Calculated properties

| compound | symmetry | case | functional | remark | magnetic moment per atom [μB per atom] |
|---|---|---|---|---|---|
| orthorhombic In9Mn4Y11 | Cmmm, #65 | - | GGA-PBE | - | 0.45 |
| FeCoNi2B4 | Cm | - | LDA (VWN) | - | 0.11 |
| rhombohedral CoFeS2 | R-3m, #166 | - | LDA | - | 0.76 |
| tetragonal Co2Fe3V3 | P-4m2, #115 | biaxially strained by -0.5% in the (001) plane | GGA-PBEsol | - | 1.02 |
| rhodochrosite (MnCO3) | - | +2% biaxial strain parallel to (10-10), zero out-of-plane strain | r²SCAN | - | 0.00 |
| tetragonal SnRuSr2O6 | I4/m, #87 | biaxially strained by -1% in the (100) plane | GGA-PBE | not the ground state | 0.20 |
| cubic OsMgSr2O6 | Fm-3m, #225 | - | GGA-PBE | - | 0.19 |
| trigonal Co8Nb3Ta | P3m1, #156 | ferromagnetic | GGA-PBEsol | doubtful | 0.19 |
| cubic CoK3F6 | Fm-3m, #225 | +4.5% biaxial strain parallel to (001), zero out-of-plane strain | rSCAN | - | 0.40 |
| cubic VK3O3 | P213, #198 | - | r²SCAN | - | 0.00 |
| hexagonal CuCo5 | P-6m2, #187 | +3% biaxial strain parallel to (0001), zero out-of-plane strain | LDA | - | 1.32 |
| orthorhombic Al4Co2MoW | Pmm2, #25 | - | GGA-PBE | not the ground state | 0.15 |
| orthorhombic VNb3O8 | Cmmm, #65 | - | HSEsol | - | 0.33 |
| cubic NiAl2 | Fm-3m, #225 | same cell size and shape as Al2Cu | optB86b-vdW | - | 0.00 |
| Ni20B6Sn3 | Fm-3m | -1.5% uniaxial strain along [111] | r²SCAN | doubtful | 0.03 |
| La2TiVS6 | Fm-3m | - | GGA-PBE | - | 0.16 |
| rhombohedral Mn2OSe | R-3m, #166 | P = 5 GPa | GGA-PBEsol | - | 1.97 |
| trigonal FeCrCN | P3m1, #156 | biaxially strained by -2.4% in the (0001) plane | LDA | - | 0.48 |
| orthorhombic NiPtFe2 | Cmmm, #65 | - | LAK | - | 1.78 |
| orthorhombic Ni7Gd2P4 | Pmn21, #31 | - | PBE+U | - | 1.10 |
| BaTi3O6 | P4/mmm | - | r²SCAN | - | 0.19 |
| cubic Ho3LaN4 | Pm-3m, #221 | - | r²SCAN | - | 1.50 |
| trigonal Mo2Ti2CN3 | P3m1, #156 | ε_[0001] = -1.5%, uniaxial | rSCAN | doubtful | 0.20 |
| MnP-type FeP | Pnma, #62 | biaxially strained by +2% in the (001) plane | rev-vdW-DF2 | not the ground state | 0.20 |
| trigonal PdCo2 | P-3m1, #164 | - | GGA-PBEsol | - | 1.27 |
| tetragonal CrTiN2 | P4/mmm, #123 | - | LDA | - | 0.55 |
| PdCrO2 | C2/m | -2.25% biaxial strain in the (010) plane | GGA-PBE | - | 0.00 |
| Fe3Co2Cu7 | P-4m2 | at 8 GPa | RPBE | - | 0.93 |
| trigonal Co2Ir | P-3m1, #164 | - | r²SCAN | not the ground state | 1.44 |
| rhombohedral Co4WTi | R-3m, #166 | - | WC | - | 0.33 |
| rhombohedral Cu9HfGd2 | R-3m, #166 | - | PBE+U | - | 1.22 |
| trigonal VTi2Se3Te3 | P3m1, #156 | - | PBE+D3(BJ) | - | 0.11 |